Computed values

Q: What does r2SCAN give for Bi2GeO5 (Cmc21) (-0.75% biaxial strain parallel to (100))?
A: The d_max from Ge to its first coordination shell is 1.796 angstrom and the lattice strain Δd/d0 of the (100) planes is 0.544 %.

Task: estimate the HISS+SOC result for Lu2O2Te (P-3m1).
Answer: theoretical bandgap 0.98 eV